Simulation summary

formula; symmetry; method; bulk over shear modulus; longitudinal sound speed [km/s]; transverse sound speed [km/s]; mean sound speed [km/s]; Debye temperature [K]; minimum lattice thermal conductivity [W/(m K)]
C4H24B2MgN4; P21212; r2SCAN+rVV10; 2.11; 4.91; 2.64; 2.95; 449; 1.5